Calculated properties

[HSE06 ΔSCF on r2SCAN+rVV10 geometries] 2×1-reconstructed Si(100) slab with both atoms of every dimer singly Cl-terminated, surface Si atom (bonded to 3 Si, and to F of the adsorbate; 3.2 Å below the adsorbate-free surface's top heavy atom) beside reacted NF3 (split into N (on Si) and 3 × F (on Si)), coverage 0.85 per nm² (remark: other products may be lower): Si 2p3/2 binding energy (referenced to the vacuum level of the adsorbate-free surface, calibrated to one measured line) = 106.26 eV, Si 2p3/2 chemical shift referenced to the substrate's own Si 2p3/2 line = 1.19 eV
[HSE06 ΔSCF on r2SCAN+rVV10 geometries] Si0.5Ge0.5(100)-(2×1), with one H on each dimer atom, surface Si atom (bonded to Si and 2 Ge, and to O of the adsorbate; 0.1 Å below the adsorbate-free surface's top heavy atom) beside reacted HCOOH (turned into CH3O2 (with H from the slab, on Si)), coverage 0.82 per nm² (remark: one random arrangement of the alloy; other products may be lower): Si 2p3/2 binding energy (referenced to the vacuum level of the adsorbate-free surface, calibrated to one measured line) = 104.84 eV, Si 2p3/2 chemical shift referenced to the substrate's own Si 2p3/2 line = 0.84 eV